DFT results

Q: What does RPBE give for the coincidence interface of tetragonal MoSi2(110) with N-terminated wurtzite AlN(000-1) (domain-matched at 4:9 surface unit cells, 0.1° twist, AlN carrying strains of -2.8% and -3.1%) (remark: not checked against measurements; an idealized interface; a lower structure may exist)?
A: The energy per unit area to cleave the MoSi₂ just behind its interfacial layer is 2.81 J m-2.

Task: estimate the r²SCAN+rVV10 result for the coincidence interface of tetragonal MoSi2(110) with Ti(0001) (4:9 surface unit cells, twist angle 0.1°, in-plane strain in Ti of 2.8% and 2.5%) (remark: not checked against measurements; an idealized interface).
Answer: energy per unit area to cleave the MoSi₂ just behind its interfacial layer 4.29 J m-2

Task: estimate the RPBE result for the coincidence interface of tetragonal MoSi2(110) with N-terminated TiN(111) (domain-matched at 4:9 surface unit cells, 0.1° twist, TiN carrying strains of 0.9% and 0.6%) (remark: not checked against measurements; an idealized interface; a lower structure may exist).
Answer: energy per unit area to cleave the MoSi₂ just behind its interfacial layer 3.71 J m-2